wurtzite InN / PBE / softest optical mode frequency at q = 0 (negative if unstable) 83.81 1/cm
orthorhombic Ge9Si (Imm2, orthorhombic) / GFN1-xTB (tight binding) / softest optical mode frequency at q = 0 (negative if unstable) 55.55 1/cm